With r²SCAN+rVV10, we obtain for bcc Nb(100) covered by tetragonal TeO2(101) (remark: an idealized interface; this method failed its lab check) a relaxed-ion inverse interface capacitance of 1.2 m²/F and an added EOT (electronic + ionic response) of 0.4 angstrom.
With r²SCAN+rVV10, we obtain for hexagonal perovskite Ba5Nb4O15(0001) covered by fcc Pd(111) a shortest distance across the interface of 2.40 angstrom and a dipole potential step across the interface of 2.33 eV.
Calculations on the W3Au–a-Al2O3 interface with r²SCAN (remark: a learned potential made the glass; this method failed a lab check: effective work function on HfO₂) yield an effective metal work function of 4.464 eV.
Calculations on I4/mmm ZrAl3(001) on P4/nmm ThOTe(001) with r²SCAN+rVV10 yield a shortest distance across the interface of 3.07 angstrom and a dipole potential step across the interface of -0.36 eV.
Calculations on rock-salt MgO(100) covered by hexagonal ZrB2(10-11) with r²SCAN+rVV10 (remark: this method failed a lab check: work of separation) yield a W_sep of 1.19 J/m^2.
Calculations on β-Mo2N(001) covered by 1T-PdTe2(0001) with r²SCAN+rVV10 yield a W_sep of 1.95 J/m^2, a shortest distance across the interface of 2.77 angstrom and a contact potential difference V_CPD of 1.11 eV.
Calculations on the Cd2SeTe(001)/Zr3In interface with r²SCAN yield an interfacial energy of -0.54 J/m^2.
Calculations on cubic InSb(110) covered by fcc Pt(110) with r²SCAN+rVV10 (remark: this method failed a lab check: work of separation) yield a W_sep of 2.77 J/m^2.
With r²SCAN, we obtain for EuSi2 on 3C-SiC(110) an interfacial energy of 1.83 J/m^2.
Calculations on the largely disordered Hf3Pt–a-ZrO2 interface with r²SCAN (remark: a learned potential made the glass; this method failed its lab check) yield an effective metal work function of 3.747 eV.
Calculations on R-3m SrNiF6(11-20) on P3121 Te(10-10) with r²SCAN+rVV10 with HSE06 band edges yield a VBM of SrNiF6 relative to Te of -3.67 eV and a CBM of SrNiF6 relative to Te of -0.24 eV.
Calculations on cubic BaO(100) covered by β-Mo2N(001) with r²SCAN+rVV10 (remark: this method failed a lab check: work of separation) yield a W_sep of 1.10 J/m^2.
Calculations on NiAl(110) deposited on ZrO2(001) (baddeleyite type) with r²SCAN+rVV10 (remark: this method failed a lab check: a work of adhesion's change between two substrates) yield a W_sep of 1.26 J/m^2, a metal–substrate work of adhesion W_a (not exceeding 2σ_metal) of 1.26 J/m^2 and a contact angle (CA) of 112 °.
Calculations on Au(001) contact on InP(001) with P replaced by Te at the interface (0.72×10¹⁴ per cm²) with r²SCAN (remark: the reference site may not be converged; an idealized interface; this method failed its lab check on Si and Ge) yield an impurity segregation energy (interface minus bulk InP) of -0.67 eV.
With r²SCAN+rVV10, we obtain for cubic MgTe2(100) covered by triclinic HfZrO4(001) [baddeleyite (001)] a W_sep of 0.82 J/m^2, a shortest distance across the interface of 2.02 angstrom and a dipole potential step across the interface of -0.57 eV.
With r²SCAN+rVV10 with HSE06 band edges, we obtain for RuAl(110)/monolayer GaS (remark: this method failed a lab check: a barrier's change between two contacts, against spectra) an n-type barrier height of 0.879 eV and a p-type barrier height of 2.395 eV.